Compound  Symmetry  Case  Method  Remark  Result
ScGaN2  Cm  on the lattice of ScAlN2  r2SCAN  -  mean distance to the nearest neighbour 2.091 Å; mean distance from the Ga site to its 6 nearest neighbours 2.134 Å
AuC₆F₅  Cmcm  -  HSE06+D3  doubtful  hole mass (harmonic mean over directions) 0.729 m_e